Relaxed structures from a DFT study of the Ga vacancy at the As core of the Frank partial of vacancy type in GaAs (F-43m)

They can include metastable forms and reference structures, such as a clean host or a free molecule. Learned potentials proposed many of the starting structures, and made any amorphous part.

The defect in the dipole's cell (As308Ga307, net moment 1 μB), relaxed in r2SCAN:
615
Lattice="21.3215 -21.2769 -1.8854 20.0624 21.2769 1.9412 0 0 16.0337" pbc="T T T"
Ga 10.261 -3.595 -0.054
Ga 26.292 -11.052 0.032
As 26.291 -8.592 0.036
Ga 21.698 -7.753 0.047
Ga 28.539 -7.626 0.013
As 33.07 -7.469 0.04
Ga 7.857 -6.638 0.039
As 21.707 -5.308 0.041
As 28.512 -5.216 0.024
As 14.843 -4.951 0.049
Ga 24.009 -4.547 0.037
As 7.9 -4.175 0.025
Ga 30.554 -3.89 0.038
Ga 3.336 -2.967 0.028
As 24.105 -2.113 0.029
Ga 29.545 -1.704 0.032
Ga 26.369 -1.229 0.018
As 3.471 -0.486 0.041
As 37.701 -0.356 0.048
As 19.092 -18.34 0.092
Ga 21.479 -17.58 0.095
As 21.582 -15.116 0.073
Ga 23.945 -14.345 0.06
Ga 16.943 -14.091 0.071
As 23.97 -11.88 0.051
As 16.996 -11.623 0.058
Ga 19.344 -10.943 0.059
Ga 12.429 -10.394 0.072
As 19.374 -8.492 0.05
As 12.443 -7.939 0.079
Ga 14.811 -7.381 0.05
Ga 35.269 -6.268 0.057
Ga 17.19 -4.324 0.053
As 35.274 -3.74 0.053
Ga 37.63 -2.853 0.057
As 17.25 -1.906 0.071
Ga 19.566 -1.173 0.058
Ga 12.637 -0.551 0.062
As 12.558 1.812 0.772
Ga 9.556 7.501 1.788
Ga 7.439 3.521 1.896
As 7.415 6.131 1.94
As 9.554 9.984 1.886
Ga 11.685 11.314 1.921
Ga 27.484 -14.317 2.011
As 27.481 -11.808 2.039
Ga 29.692 -10.64 2.009
As 29.763 -8.174 2.035
Ga 25.15 -7.773 2.041
As 8.955 -7.565 2.049
Ga 31.891 -6.795 2.045
As 25.149 -5.321 2.04
As 11.313 -4.474 2.045
Ga 27.41 -4.395 2.028
As 31.886 -4.282 2.044
Ga 13.718 -4.091 2.042
As 4.483 -3.851 2.029
Ga 6.867 -3.187 2.034
Ga 34.049 -2.939 2.05
As 20.701 -2.022 2.047
As 27.728 -1.963 2.03
As 13.687 -1.69 2.02
Ga 23.008 -1.254 2.042
As 7.122 -0.696 2.02
As 34.061 -0.307 2.04
Ga 4.789 0.307 2.018
Ga 31.873 0.993 2.028
As 23.017 1.174 2.034
Ga 25.319 1.951 2.029
Ga 18.529 2.1 2.041
As 4.982 2.803 2.004
As 32.154 3.477 2.019
Ga 34.537 4.036 2.021
As 25.311 4.358 2.022
As 18.524 4.528 2.028
Ga 27.654 4.93 2.018
Ga 20.819 5.304 2.02
As 34.649 6.524 2.009
As 27.73 7.363 2.004
As 14.12 7.682 1.951
As 20.846 7.742 1.994
Ga 30.107 7.869 2.006
Ga 23.162 8.478 1.997
Ga 16.355 8.592 1.982
As 30.125 10.326 1.996
As 23.186 10.92 1.983
As 16.315 11.031 1.963
Ga 25.525 11.603 1.987
Ga 18.616 11.868 1.971
As 25.555 14.047 1.975
As 18.632 14.322 1.959
Ga 20.97 15.101 1.967
As 21.029 17.559 1.958
As 22.674 -18.407 2.098
Ga 17.926 -17.483 2.092
As 25.129 -15.155 2.063
As 18.057 -15.001 2.078
Ga 20.421 -14.273 2.075
As 20.475 -11.809 2.065
As 13.546 -11.329 2.065
Ga 22.814 -11.046 2.055
Ga 15.899 -10.712 2.068
As 22.838 -8.587 2.051
As 15.922 -8.264 2.062
Ga 18.27 -7.622 2.059
Ga 11.304 -6.957 2.052
As 18.298 -5.186 2.055
Ga 20.613 -4.457 2.051
Ga 16.075 -1.077 2.055
Ga 38.939 0.456 2.051
As 16.262 1.313 2.05
Ga 13.939 5.295 2.158
As 11.513 4.903 2.611
As 12.761 1.523 3.316
As 10.876 6.968 3.781
Ga 12.936 8.317 3.939
As 12.901 10.736 3.946
As 19.953 20.875 3.948
Ga 26.28 -11.052 4.043
As 26.284 -8.591 4.047
As 12.445 -7.93 4.034
Ga 28.516 -7.595 4.032
As 28.499 -5.195 4.041
Ga 30.553 -3.887 4.046
Ga 3.339 -2.963 4.024
As 17.256 -1.909 4.033
Ga 29.544 -1.703 4.015
Ga 19.57 -1.17 4.036
Ga 26.375 -1.238 4.048
As 3.477 -0.48 3.997
Ga 1.146 0.397 3.994
As 30.535 0.495 4.038
Ga 35.352 0.517 4.036
As 26.408 1.144 4.046
Ga 21.889 2.019 4.03
Ga 15.059 2.119 3.977
As 8.55 2.592 4.029
As 35.609 3.051 4.031
Ga 3.752 3.643 3.975
As 28.74 4.117 4.041
As 21.922 4.453 4.026
Ga 31.125 4.481 4.036
Ga 24.229 5.194 4.037
Ga 17.44 5.352 4.043
As 31.213 6.94 4.015
Ga 33.575 7.487 4.017
As 24.278 7.623 4.001
As 17.454 7.782 4.002
Ga 26.617 8.278 3.986
Ga 19.748 8.587 4.006
As 26.643 10.711 3.985
As 19.75 11.033 3.981
Ga 29.016 11.254 3.997
Ga 15.138 11.783 3.963
Ga 22.075 11.793 3.986
As 22.111 14.247 3.973
As 15.147 14.256 3.952
Ga 24.462 14.959 3.981
Ga 17.463 15.132 3.961
As 17.493 17.599 3.951
Ga 19.86 18.399 3.957
As 19.095 -18.339 4.098
Ga 21.483 -17.582 4.098
As 21.58 -15.117 4.081
Ga 23.941 -14.345 4.068
Ga 16.943 -14.095 4.084
As 23.962 -11.88 4.062
As 16.997 -11.627 4.077
Ga 19.347 -10.945 4.072
Ga 12.436 -10.384 4.054
As 19.377 -8.494 4.067
Ga 21.703 -7.757 4.06
As 33.068 -7.465 4.056
Ga 14.811 -7.366 4.067
Ga 7.855 -6.64 4.056
Ga 35.27 -6.263 4.066
As 21.712 -5.311 4.058
As 14.838 -4.93 4.059
Ga 24.016 -4.552 4.051
Ga 17.19 -4.326 4.057
As 7.891 -4.171 4.057
As 35.273 -3.737 4.054
Ga 37.629 -2.85 4.065
As 24.108 -2.117 4.053
Ga 12.682 -0.775 4.069
As 37.699 -0.353 4.053
Ga 8.218 0.096 4.12
As 19.596 1.261 4.052
As 15.171 4.508 4.084
Ga 10.26 -3.647 4.15
Ga 11.024 3.036 4.193
As 10.332 -1.223 4.77
Ga 28.619 1.827 4.8
Ga 9.531 7.377 5.834
As 7.345 6.152 5.911
As 9.583 9.905 5.859
Ga 11.682 11.318 5.944
As 27.484 -11.808 6.046
Ga 29.704 -10.659 5.983
As 29.769 -8.186 6.021
As 4.459 -3.851 6.036
As 13.867 -1.589 6.037
Ga 16.214 -1.039 6.048
As 34.122 -0.337 6.05
Ga 4.649 0.337 6.019
Ga 31.932 0.871 6.039
As 22.95 1.167 6.043
As 16.139 1.366 6.041
Ga 25.23 1.91 6.037
Ga 18.454 2.113 6.037
As 4.944 2.82 5.991
As 32.151 3.413 6.029
Ga 7.371 3.603 5.996
Ga 34.522 4.027 6.034
As 25.349 4.34 6.023
Ga 27.677 5.062 6.022
Ga 20.831 5.299 6.036
As 34.649 6.516 6.025
As 14.007 7.522 5.972
As 27.715 7.459 6.011
As 20.873 7.739 6.004
Ga 30.11 7.887 6.013
Ga 16.268 8.516 5.998
Ga 23.183 8.484 6.006
As 30.133 10.34 6.004
As 23.193 10.924 5.992
As 16.284 10.979 5.973
Ga 25.536 11.586 5.996
Ga 18.594 11.842 5.981
As 25.559 14.037 5.987
As 18.621 14.305 5.968
Ga 20.963 15.094 5.973
As 21.03 17.556 5.962
As 22.671 -18.407 6.107
Ga 17.927 -17.484 6.099
As 25.128 -15.151 6.078
As 18.06 -15.003 6.089
Ga 20.424 -14.274 6.086
Ga 27.482 -14.313 6.056
As 20.479 -11.809 6.077
As 13.536 -11.304 6.074
Ga 22.817 -11.047 6.071
Ga 15.893 -10.704 6.081
As 22.842 -8.588 6.066
As 15.911 -8.251 6.081
Ga 25.155 -7.775 6.058
As 8.971 -7.573 6.056
Ga 18.262 -7.618 6.07
Ga 11.354 -7.084 6.066
Ga 31.887 -6.783 6.053
As 25.155 -5.323 6.057
As 18.283 -5.182 6.068
As 11.404 -4.657 6.064
Ga 20.6 -4.457 6.06
Ga 27.416 -4.398 6.057
As 31.884 -4.27 6.055
Ga 13.745 -4.025 6.063
Ga 6.825 -3.17 6.055
Ga 34.064 -2.952 6.06
As 20.657 -2.022 6.059
As 27.75 -1.967 6.052
Ga 22.973 -1.261 6.051
As 6.908 -0.638 6.071
Ga 38.947 0.455 6.058
As 18.533 4.539 6.057
Ga 13.998 5.077 6.122
As 12.021 3.538 6.458
As 10.359 -1.191 7.293
Ga 28.618 1.829 7.273
Ga 12.682 -0.514 7.885
Ga 8.317 0.201 7.948
As 10.677 6.914 7.885
As 7.906 -4.168 8.037
Ga 10.267 -3.612 7.964
Ga 3.342 -2.959 8.041
Ga 26.367 -1.231 8.038
As 3.48 -0.474 8.048
Ga 1.144 0.397 8.029
As 30.533 0.495 8.038
As 26.405 1.151 8.031
As 19.579 1.265 8.039
As 35.611 3.048 8.037
Ga 3.744 3.65 7.989
As 28.737 4.125 8.011
As 21.941 4.452 8.034
Ga 31.125 4.484 8.017
Ga 24.242 5.193 8.012
As 31.213 6.944 8.017
Ga 33.573 7.505 8.022
As 24.281 7.623 8.015
As 17.473 7.8 7.995
Ga 12.842 8.205 7.966
Ga 26.619 8.276 8.033
Ga 19.767 8.597 7.999
As 12.873 10.663 7.952
As 26.643 10.708 8.012
As 19.757 11.04 7.987
Ga 29.014 11.25 8.008
Ga 15.111 11.756 7.968
Ga 22.081 11.798 7.993
As 15.137 14.241 7.959
As 22.109 14.25 7.981
Ga 24.459 14.958 7.984
Ga 17.457 15.126 7.968
As 17.494 17.598 7.957
Ga 19.866 18.401 7.964
As 19.977 20.879 7.953
As 19.093 -18.341 8.105
Ga 21.478 -17.578 8.107
As 21.585 -15.116 8.092
Ga 23.948 -14.343 8.091
Ga 16.945 -14.091 8.092
As 23.973 -11.88 8.075
As 16.999 -11.622 8.084
Ga 26.297 -11.056 8.067
Ga 19.347 -10.943 8.08
Ga 12.433 -10.387 8.09
As 26.296 -8.597 8.062
As 19.376 -8.491 8.075
As 12.443 -7.928 8.1
Ga 21.701 -7.754 8.068
Ga 28.547 -7.639 8.053
As 33.066 -7.464 8.061
Ga 14.801 -7.335 8.084
Ga 7.864 -6.637 8.054
Ga 35.268 -6.268 8.077
As 21.706 -5.308 8.065
As 28.519 -5.225 8.056
As 14.82 -4.885 8.092
Ga 24.01 -4.548 8.058
Ga 17.18 -4.31 8.071
Ga 30.556 -3.89 8.065
As 35.273 -3.74 8.071
Ga 37.629 -2.853 8.074
As 24.102 -2.113 8.053
As 17.229 -1.89 8.091
Ga 29.544 -1.706 8.055
Ga 19.552 -1.165 8.075
As 37.699 -0.356 8.064
Ga 35.353 0.515 8.062
Ga 21.878 2.018 8.051
Ga 15.05 2.14 8.087
As 8.545 2.838 8.054
As 15.191 4.535 8.146
Ga 17.454 5.38 8.075
Ga 10.603 4.447 8.237
As 12.643 1.899 8.274
Ga 9.446 7.575 9.861
As 9.524 10.029 9.92
As 4.494 -3.837 10.043
Ga 6.883 -3.172 10.042
As 27.727 -1.963 10.05
As 7.154 -0.658 10.024
Ga 4.788 0.308 10.029
Ga 31.874 0.993 10.046
As 16.228 1.339 10.045
Ga 25.307 1.953 10.046
As 4.913 2.812 10.017
As 32.155 3.478 10.036
Ga 7.292 3.615 10.021
Ga 34.538 4.036 10.039
As 25.309 4.361 10.04
Ga 27.653 4.931 10.036
Ga 20.86 5.309 10.041
As 7.337 6.183 9.973
As 34.652 6.525 10.027
As 27.732 7.365 10.022
As 14.095 7.643 9.965
As 20.862 7.748 10.016
Ga 30.11 7.871 10.023
Ga 23.174 8.485 10.016
Ga 16.344 8.581 9.992
As 30.129 10.329 10.014
As 23.194 10.928 10.001
As 16.305 11.023 9.977
Ga 11.684 11.323 9.95
Ga 25.533 11.608 10.005
Ga 18.612 11.865 9.987
As 25.562 14.055 9.992
As 18.631 14.321 9.975
Ga 20.972 15.103 9.983
As 21.034 17.563 9.973
As 22.654 -18.411 10.116
Ga 17.93 -17.486 10.109
As 25.128 -15.156 10.102
As 18.061 -15.005 10.096
Ga 20.424 -14.276 10.097
Ga 27.486 -14.318 10.112
As 20.479 -11.811 10.084
As 27.483 -11.813 10.084
As 13.547 -11.324 10.083
Ga 22.817 -11.049 10.08
Ga 15.896 -10.697 10.085
Ga 29.71 -10.681 10.093
As 22.84 -8.589 10.071
As 15.916 -8.24 10.082
As 29.773 -8.202 10.08
Ga 25.151 -7.775 10.064
As 8.966 -7.551 10.065
Ga 18.266 -7.608 10.077
Ga 11.314 -6.93 10.072
Ga 31.893 -6.804 10.076
As 25.151 -5.322 10.06
As 18.285 -5.17 10.076
As 11.315 -4.437 10.074
Ga 20.603 -4.449 10.069
Ga 27.41 -4.395 10.051
As 31.89 -4.289 10.067
Ga 13.689 -3.921 10.066
Ga 34.051 -2.941 10.07
As 20.683 -2.012 10.068
As 13.606 -1.465 10.064
Ga 22.993 -1.249 10.059
Ga 16.044 -1.047 10.074
As 34.061 -0.309 10.058
Ga 38.938 0.455 10.065
As 23 1.179 10.055
Ga 18.511 2.107 10.051
As 18.575 4.534 10.055
Ga 14.036 5.248 10.168
As 11.575 4.774 10.569
As 10.841 6.883 11.727
Ga 3.335 -2.97 12.039
Ga 29.545 -1.703 12.034
As 3.47 -0.488 12.003
Ga 1.14 0.393 12.005
As 12.765 1.757 11.999
Ga 15.16 2.166 12.038
As 35.611 3.05 12.047
Ga 3.718 3.644 12.021
As 31.214 6.943 12.033
Ga 33.577 7.49 12.034
As 24.283 7.626 12.021
As 17.459 7.802 12.015
Ga 12.904 8.266 11.957
Ga 26.622 8.283 12.005
Ga 19.754 8.601 12.02
As 12.891 10.7 11.959
As 26.65 10.718 12.003
As 19.755 11.043 11.997
Ga 29.024 11.264 12.013
Ga 15.127 11.765 11.982
Ga 22.081 11.802 12.002
As 15.143 14.243 11.968
As 22.118 14.256 11.99
Ga 24.471 14.969 11.998
Ga 17.459 15.125 11.978
As 17.492 17.595 11.966
Ga 19.859 18.396 11.972
As 19.951 20.874 11.958
As 19.095 -18.342 12.118
Ga 21.481 -17.585 12.126
As 21.582 -15.121 12.105
Ga 23.944 -14.352 12.107
Ga 16.942 -14.097 12.097
As 23.964 -11.885 12.086
As 16.997 -11.628 12.086
Ga 26.281 -11.054 12.081
Ga 19.345 -10.944 12.086
Ga 12.438 -10.374 12.07
As 26.283 -8.592 12.071
As 19.376 -8.492 12.079
As 12.444 -7.916 12.052
Ga 21.701 -7.754 12.074
Ga 28.516 -7.597 12.061
As 33.076 -7.489 12.074
Ga 14.798 -7.313 12.072
Ga 7.858 -6.633 12.069
Ga 35.27 -6.273 12.083
As 21.708 -5.308 12.07
As 28.501 -5.197 12.059
As 14.809 -4.858 12.066
Ga 24.011 -4.548 12.064
Ga 17.173 -4.3 12.076
As 7.894 -4.164 12.071
Ga 30.554 -3.887 12.065
As 35.275 -3.743 12.071
Ga 37.63 -2.852 12.081
As 24.103 -2.114 12.064
As 17.221 -1.879 12.059
Ga 19.545 -1.155 12.055
Ga 26.369 -1.233 12.061
As 37.7 -0.355 12.069
As 30.535 0.496 12.054
Ga 35.353 0.516 12.053
As 26.405 1.148 12.059
As 19.559 1.275 12.082
Ga 21.863 2.022 12.052
As 8.374 2.593 12.059
As 28.74 4.12 12.058
As 15.249 4.543 12.113
As 21.926 4.456 12.059
Ga 31.126 4.483 12.053
Ga 24.233 5.195 12.062
Ga 17.499 5.381 12.059
Ga 10.258 -3.617 12.185
Ga 8.212 0.07 12.163
Ga 10.721 3.247 12.231
Ga 12.681 -0.635 12.267
As 10.33 -1.205 12.841
Ga 28.619 1.829 12.813
As 9.64 9.782 13.91
Ga 29.73 -10.696 13.997
As 29.777 -8.211 14.031
Ga 4.625 0.314 14.037
Ga 25.227 1.913 14.05
As 4.897 2.794 14.017
As 32.152 3.414 14.045
Ga 34.524 4.026 14.049
As 25.35 4.342 14.046
Ga 27.678 5.065 14.041
As 7.383 6.076 13.971
As 34.648 6.516 14.04
Ga 9.659 7.165 13.986
As 13.974 7.463 13.98
As 27.717 7.462 14.029
As 20.867 7.739 14.02
Ga 30.112 7.892 14.03
Ga 16.226 8.485 14.005
Ga 23.178 8.484 14.023
As 30.136 10.346 14.021
As 23.193 10.924 14.008
As 16.275 10.958 13.987
Ga 11.686 11.282 13.97
Ga 25.536 11.589 14.012
Ga 18.583 11.831 13.997
As 25.561 14.04 14.004
As 18.617 14.296 13.984
Ga 20.959 15.088 13.99
As 21.026 17.551 13.977
As 22.672 -18.411 14.136
Ga 17.926 -17.486 14.118
As 25.15 -15.163 14.103
As 18.056 -15.005 14.104
Ga 20.418 -14.275 14.103
Ga 27.524 -14.339 14.092
As 20.475 -11.811 14.091
As 27.497 -11.825 14.066
As 13.535 -11.303 14.088
Ga 22.811 -11.046 14.086
Ga 15.892 -10.704 14.083
As 22.838 -8.586 14.079
As 15.911 -8.251 14.068
Ga 25.148 -7.769 14.072
As 8.968 -7.57 14.074
Ga 18.26 -7.615 14.08
Ga 11.35 -7.078 14.085
Ga 31.889 -6.797 14.065
As 25.151 -5.317 14.068
As 18.281 -5.179 14.074
As 11.399 -4.652 14.088
Ga 20.598 -4.454 14.071
Ga 27.41 -4.387 14.065
As 31.888 -4.28 14.068
Ga 13.735 -4.003 14.11
As 4.442 -3.869 14.054
Ga 6.804 -3.196 14.068
Ga 34.065 -2.956 14.075
As 20.654 -2.019 14.066
As 27.748 -1.958 14.06
Ga 22.97 -1.259 14.063
Ga 16.193 -1.023 14.096
As 6.864 -0.692 14.073
As 34.123 -0.339 14.066
Ga 38.948 0.452 14.075
Ga 31.934 0.872 14.055
As 22.946 1.169 14.055
As 16.111 1.381 14.148
Ga 18.431 2.115 14.095
As 12.187 3.051 14.125
As 18.518 4.542 14.098
Ga 13.868 4.973 14.066
Ga 20.819 5.298 14.067
As 13.846 -1.571 14.181
Ga 7.322 3.507 14.153
Ga 28.619 1.83 15.285
As 10.308 -1.168 15.365
Ga 8.181 0.228 15.964
As 26.407 1.152 16.043
As 8.688 2.66 16.006
Ga 3.752 3.632 16.034
As 28.739 4.124 16.027
Ga 31.127 4.485 16.033
Ga 24.236 5.193 16.034
As 10.926 6.625 16.012
As 31.213 6.944 16.033
Ga 33.572 7.505 16.037
As 24.277 7.622 16.032
As 17.443 7.78 16.006
Ga 12.82 8.195 15.986
Ga 26.615 8.276 16.05
Ga 19.739 8.579 16.011
As 12.895 10.654 15.969
As 26.64 10.708 16.028
As 19.745 11.026 16.002
Ga 29.011 11.253 16.024
Ga 15.117 11.754 15.985
Ga 22.069 11.786 16.008
As 15.142 14.239 15.976
As 22.099 14.237 15.997
Ga 24.446 14.945 16.002
Ga 17.458 15.126 15.984
As 17.495 17.597 15.974
Ga 19.866 18.4 15.981
As 19.979 20.877 15.97
Ga 1.144 0.394 16.05
As 30.533 0.497 16.053
Ga 35.354 0.514 16.078
As 19.595 1.258 16.065
Ga 21.888 2.016 16.07
As 35.61 3.047 16.054
As 21.933 4.45 16.06
Ga 17.346 5.353 16.088
Ga 14.949 2.118 16.223
As 15.057 4.523 16.156
